DFT results

hexagonal Ti2Ir2SiGe (#187) by PET-OMat-S (machine-learned potential) -> volume 15 Å^3/atom
Pd3Pt3Cu4 (P2/m), 1 + 1 superlattice by DFT-PBEsol -> volume 14 Å^3/atom